[harmonic transition-state theory on optB88-vdW//rev-vdW-DF2] elementary step NiF* → Ni* + F* on Ni/Si-terminated NiSi(111) (remark: the same calculation in rev-vdW-DF2 missed its lab check on barriers; no saddle was found on the path): log10 of the reverse reaction rate per site in s⁻¹ at unit coverages and 300 °C = 4.7